crystal & space group & system & theory & remark & result \\
\hline
planar-constrained hexagonal h-AlN with 8.33% of the cations replaced by Ca and 8.33% by Ti & - & clamped to the wurtzite phase's (0001) plane at +2% biaxial strain, one quasi-random Al40Ca4Ti4N48 cell & DFT (r2SCAN) & not checked against measurements & lattice parameter a 3.248 angstrom; lattice parameter c 4.387 angstrom \\
amorphous InGaZnO_x (In/Ga/Zn molar ratio 5/1/6) & - & Zn atom (bonded to 4 O; 3.10 Å from the defect) at an O vacancy holding one H (charge -1; as H on metal; the missing O was bonded to 1 In and 2 Zn; nearest metals Zn at 1.9 Å, Zn at 2.0 Å, In at 2.4 Å, In at 2.7 Å and Zn at 2.8 Å) & DFT (r2SCAN) & not checked against measurements; a learned potential made the glass; metals trap two of the electrons, and in HSE06 such forms are almost never as stable as charge +1; without the cell's charged background, about 0.2 eV higher per unit of positive charge; with the core hole its sign may differ & initial-state Zn 1s binding energy relative to the average for zinc in the defect-free film 0.12 eV; initial-state Zn 1s core-level shift (CLS) from the same atom's binding energy in the pristine structure 0.16 eV \\
CF$_2$ on p(2×2)-O/Pt(111), 0.25 ML O in fcc hollows & - & coverage 0.94 per nm², intact & r2SCAN+rVV10 & not checked against measurements; at best metastable, as a reacted form is lower in r2SCAN+rVV10; a bond of the surface opens & ΔE$_{ads}$ (negative means binding) -3.39 eV \\
bare (010)-oriented β-Ga$_2$O$_3$ surface & - & surface O atom (bonded to Ga, and to Hf of the adsorbate; 1.1 Å above the adsorbate-free surface's top heavy atom) beside reacted HfCl4 (split into Cl3Hf (on Ga and O) and Cl (on Ga)), coverage 0.73 per nm² & r2SCAN+rVV10 & the surface is metastable, as it has a lower form; other products may be lower & O–Ga bond length 1.79 angstrom; surface–adsorbate O–Hf bond length 1.94 angstrom \\
monoclinic InGaZnO$_4$ (IGZO) & P2/m & $\mathrm{Hf_{In}}$-$\mathrm{Li_{Zn}}$ complex, Ga and Zn ordered in rows, charge +1, spin 1/2, on the In site with 6 O at a mean 2.19 Å, about C1 symmetry & DD-PBE0 on HSE06 geometries & - & total gallium spin population -0.02 electrons; total hafnium spin population 0.00 electrons; total indium spin population 0.00 electrons; total lithium spin population 0.00 electrons; total oxygen spin population 1.02 electrons; total zinc spin population 0.01 electrons \\
the reaction Al(C2H5)F* → Al(C2H5)* + F* on Al/Ru-terminated RuAl(110) & - & - & rev-vdW-DF2 & this method missed its lab check; the top lies below the separated reactants or products & transition-state energy relative to the adsorbed reactant 0.51 eV \\
GaAlAs2 (P-4m2) with Zn on 12.5% of the Al sites (1.4×10²¹ cm⁻³) & - & ordered alloy, periodic array of neutral dopants, at the undoped r2SCAN lattice, no spin-orbit coupling & LAK on r2SCAN geometries & the same calculation in HSE06 missed its lab check & calculated ΔE$_g$ on doping (host-like band edges) -0.100 eV \\
Ge(111) surface with each topmost Ge atom bonded to one H atom & - & etch step (*Ge)SiH2Cl + H2O(g) → *GeH + SiH2Cl(OH)(g) (H2O breaking the last Si-Ge back bond), 1.25 nm² cell & RPBE//r2SCAN+rVV10 & not checked against measurements & energy change on adsorption of the intact reactant (negative if bound) 0.03 eV; reaction energy from separated reactants to separated products -0.71 eV; reaction energy from separated reactants to adsorbed products -0.48 eV; desorption energy of the gas-phase product -0.23 eV \\